Calculated properties

crystal	space group	system	method	remark	result
gas-phase reaction CoCp(CO) + Si(NH2)(OSiH3)3 → CoH(NHSi(OSiH3)3)Cp(CO)	-	second reactant: a molecular model of an amino group on oxide; surface modeled: silicon oxynitride	PW6B95-D3(BJ)//ωB97X-D3(BJ)	not checked against measurements	enthalpy barrier at 298 K with respect to the free reactants on the singlet potential energy surface 78.3 kJ/mol
the transition state of the gas-phase reaction MoOF4 + Si(NH2)(OSiH3)3 → Mo(NHSi(OSiH3)3)(OH)F4	-	singlet path; second reactant: a molecular model of an amino group on oxide; surface modeled: silicon oxynitride	ωB97X-D3(BJ)	-	r(H–N) for the bond being broken 1.46 Å; MBO of the breaking H–N bond 0.23; bond-forming Mo···N distance 2.11 Å; Mayer bond order of the forming Mo-N bond 0.82; bond-forming H···O distance 1.11 Å; Mayer bond order of the forming H-O bond 0.62
the intermediate in the aqueous cleavage of the Mo-O bond of MoO2(OH)-OMoO2OH (a cluster model of MoO3) by HF	-	3 further explicit waters, etchant at 1 mol/L, a path on which the metal first binds the new group; at this point: with the bond whole and a new group other than water on the metal	B3LYP-D4/C-PCM	-	Mo–O distance to the leaving group 1.945 Å; Mo–F bond distance (new bond) 1.920 Å; angle between the newly bound group and the leaving group at the reaction center 152 degrees
A-lanthanum sesquioxide	-	point defect H_i, charge +1, atom: O with 1 H at 0.98 Å and 6 La at 2.72 to 3.00 Å, 1.0 Å from the defect	HSE06 ΔSCF on r²SCAN geometries	such values missed their lab check	O 1s BE shift referenced to the same crystallographic site in the pristine host 2.99 eV; O 1s binding energy minus its site-averaged value in the defect-free lattice 2.73 eV
the aqueous equilibrium [TiOF4]²⁻ + HF ⇌ [TiF5(OH)]²⁻	-	-	LC-ωPBE-D3(BJ)/SMD//B3LYP-D4 with no outer waters	not checked against measurements, and ωB97M-V/SMD's mean absolute error on binding constants is 8.1 log units	log_10 K (25 °C) 7.9
Cl2 on the 0.5 ML threefold-O (2×1) precovered Mo(110) surface	-	coverage 0.89 per nm², reacted: split into 2 × Cl (on Mo), 1 Cl-Cl bond opened	r²SCAN+rVV10	-	QTAIM net charge on the adsorbate's original atoms -1.09 e; ΔΦ 0.09 eV
perovskite SrTiO3 with 1 Ti vacancy and 2 O vacancies in 8 formula units	-	lowest arrangement found, stress-free, space group P1, pseudocubic axes a ≤ b ≤ c, single domain at 0 K and fixed strain	PBEsol	the same calculation in r2SCAN+rVV10 missed its lab check; the cell is polar, so this may be a frozen ferroelectric's response; omits the quantum motion that keeps real SrTiO3 non-polar	differential permittivity along a averaged over fields from −1 to +1 MV/cm 108; dielectric polarisation induced along a by a 1 MV cm⁻¹ field in the lower-permittivity sense 9.13 μC cm⁻²; energy storage density (ESD) at 1 MV/cm in the stiffer of the ±a directions 4.10 J/cm³; ΔPa at E = 1 MV/cm (softer polarity) 9.77 μC cm⁻²; stored energy density at 1 MV/cm along a (softer field polarity) 4.52 J/cm³
solution equilibrium HNO3 ⇄ NO3⁻ + H⁺ (solvent: water)	-	ligand, in any protonation state: nitrate	DLPNO-CCSD(T)/CBS//B3LYP-D4 plus ωB97M-V/SMD solvation with no outer waters and a literature proton hydration energy	the same calculation in ωB97M-V/SMD missed its lab check; the method's mean absolute error on like measurements is 3.2 log units	acidity constant pK_a at 25 °C -2.7
otherwise unpassivated Ge(001)-(2×1)	-	reaction SiH2Cl* → SiH2* + Cl* (decomposition of an adsorbed fragment; the group's Cl moves to a surface Ge atom that is bonded to its site, and its Si atom bonds to a surface Ge atom that is bonded to its site) at neighbouring atoms of two dimers in one row (Ge-SiH2Cl and Ge-Cl), surface cell area 2.56 nm²	r²SCAN+rVV10	not checked against measurements	reaction energy 0.21 eV; reaction energy to the product at the most stable site found 0.02 eV
surface reaction CHCHCHCCHCO(ads) + O(ads) → CCHCHCCHCO(ads) + OH(ads) on Ir(111)	-	-	rev-vdW-DF2	-	breaking C-H bond distance at the TS 1.38 Å; transition-state H–O distance for the bond being formed 1.30 Å; magnitude of the TS imaginary frequency with the slab atoms held fixed 1647 1/cm; net Bader charge on the adsorbate in the activated complex -1.28 e; ZPE correction to the forward barrier -0.17 eV
gaseous Al(EtCp)Me	-	name: (ethylcyclopentadienyl)(methyl)aluminium	ωB97X-D3(BJ)	-	net atomic charge of aluminum in the Hirshfeld scheme 0.27 e; q_Hirshfeld(EtCp) -0.07 e; Hirshfeld (stockholder) charge of the coordinated methyl group -0.20 e; Hirshfeld atomic spin population of aluminum 0.68; Hirshfeld spin population on the ethylcyclopentadienyl ligand 0.15; Hirshfeld spin population on the methyl ligand 0.17
Si(OEt)4 adsorbed on a free monolayer of h-BN	-	adsorbed as the whole molecule, 0.74 per square nanometre	r²SCAN+rVV10	-	distortion energy of the surface on adsorption 0.01 eV; molecular deformation energy on adsorption 0.09 eV; interaction energy between the deformed adsorbate and the deformed surface -0.80 eV; nonlocal vdW term of the adsorption energy -0.52 eV
bare W(110) surface	-	tris(dimethylamino)silane adsorbed, 1.13 nm² surface unit cell	transition-state theory on r²SCAN+rVV10	-	Arrhenius activation energy Ea,des for desorption of the intact molecule, T = 250 °C 2.23 eV; log10(ν_des / s⁻¹) for desorption of the intact molecule at 250 °C 21.7; log10 of the rate constant for non-dissociative desorption in s⁻¹ at 150 °C -4.9; log10 of the rate constant for non-dissociative desorption in s⁻¹ at 250 °C 0.2; log10 of the rate constant for non-dissociative desorption in s⁻¹ at 350 °C 3.6; log10 of the rate constant for non-dissociative desorption in s⁻¹ at 450 °C 6.1
NO⁻ formation from CF3NO by gas-phase DEA with loss of neutral CF3	-	parent molecule: trifluoronitrosomethane	B2GP-PLYP-D3(BJ)//ωB97X-D3(BJ)	not checked against measurements	thermodynamic threshold energy at 0 K 1.45 eV
bare α-Al2O3(0001)	-	N atom (in C9H24HfN3; bonded to 2 C and Hf) of the adsorbed product of the step Hf(NEtMe)4 → Hf(NEtMe)3* + NEtMe*, coverage 0.73 per nm²	r²SCAN ΔSCF on r²SCAN+rVV10 geometries	its lab check passed, but had no case like this; the product may have lower forms	binding energy Eb of the nitrogen 1s level with respect to the vacuum level of the surface without adsorbates (calibrated to one measured line) 402.62 eV
dimer-reconstructed Si(100)-(2×1) surface with each dimer atom capped by one H	-	etch step (*Ge)2(*SiH)SiF + HF(g) → (*Ge)2SiF2 + *SiH2 (HF breaking the Si-Si dimer bond; Ge in place of two of the site's Si neighbours), surface unit cell of 1.18 nm²	RPBE//r²SCAN+rVV10	r2SCAN+rVV10 missed its lab check on barriers	activation energy Ea, referenced to the adsorbed state 1.50 eV; transition-state energy relative to the separated reactants 1.43 eV; activation energy of the reverse reaction 2.40 eV
3C-carborundum	-	point defect Mg_i, each chemical potential set to the energy per atom of the pure element	HSE06	a lower state may be missing; not checked against measurements	E_form (EF at midgap) 4.69 eV; lowest-formation-energy charge state at midgap 2 e; defect formation energy ΔHD,q (q = +2, EF = EV) 2.46 eV
aqueous reaction HfF3-OSi(OH)3 + F⁻ (Hf–O cleavage, Hf silicate cluster model)	-	3 additional explicit water molecules, 1 M etchant, pathway in which the metal first binds the incoming group	r²SCAN-D4/SMD//B3LYP-D4	this method missed its lab check; the change with temperature is unreliable; rough, as its top isn't a saddle; the metal has fewer neighbors than in many solids, so may react far more easily than its film; the metal may hold too few waters; ωB97M-V's barriers on metals are below measured ones; forms with a further bridge, which can be much lower, were left out	base-10 logarithm of the per-bond Eyring rate in s⁻¹ at 80 °C and an etchant concentration of 1 mol L⁻¹ 5.0
an antiparallel bilayer of GaS sliding from AbbA BaaB to AbbA CbbC stacking	-	sites lettered from the bottom, anions in capitals	r²SCAN+rVV10	not checked against measurements; the shear stress is rough	peak interlayer shear stress (out of AbbA BaaB stacking) 311 MPa
Cu2O(100) with 5.6 bridging OH per nm² (a model of copper's native oxide)	-	bis(acetylacetonato)dicarbonylruthenium adsorbed, 1.43 nm² cell	rev-vdW-DF2//r²SCAN+rVV10	not checked against measurements	molecular E_ads, negative for exothermic adsorption -0.86 eV
hexagonal gallium mononitride	-	point defect Ge_N, charge +1, spin 1, about C3v symmetry, nucleus: Ga with 3 N at 1.90 to 1.92 Å and 1 Ge at 2.35 Å, 2.35 Å from the atom with the most spin, mean of 3 alike	PBEsol on HSE06 geometries	-	nuclear quadrupole coupling constant (NQCC) of gallium-69 34.4 MHz; ∫(ρ↑ − ρ↓) dV over the atom's Voronoi cell 0.124 electrons
a single Mo adatom on Cu(100) with Zr in a quarter of its top layer	-	-	r²SCAN+rVV10	this method missed its lab check on metal adatoms; the adatom is metastable, as it's lower once it enters or rearranges the surface; functionals disagree on its spin; the added element's arrangement is assumed	ΔE_ads from the free atom (negative = exothermic) -3.251 eV
elemental ruthenium (Ru)	P6_3/mmc, hexagonal	substitutional Cd solute on the Ru site at the (0001) deformation fault (I2)	r²SCAN	-	QTAIM charge of Cd in the site adjacent to the fault plane 0.26 e; dNN(Cd), site closest to fault plane 2.758 Å; cadmium Bader net charge away from the fault (bulk-like site) 0.26 e; dNN(Cd) far from the fault 2.719 Å; relaxation volume Ω_rel in the bulk-like region distant from the fault 5.0 Å3
a-TiO2 with a surface OH coverage of 4.1 per nm²	-	reaction O-H* + Mo(NMe2)4 → O-Mo(NMe2)3* + HNMe2 (Mo(NMe2)4 = tetrakis(dimethylamido)molybdenum), in-plane cell area 1.46 nm², pressure of the gas 10 Pa	transition-state theory on rev-vdW-DF2//r²SCAN+rVV10	this method missed its lab check on sticking probabilities; a lower path may exist; an electron probably moves on adsorption; one patch of a glass that a learned potential made	log10 of the site-normalised net rate (s⁻¹) at 150 °C, parallel reactions not considered 4.2; log10 of the site-normalised net rate (s⁻¹) at 250 °C, parallel reactions not considered 4.1; log10 of the site-normalised net rate (s⁻¹) at 350 °C, parallel reactions not considered 4.1; log10 of the site-normalised net rate (s⁻¹) at 450 °C, parallel reactions not considered 3.9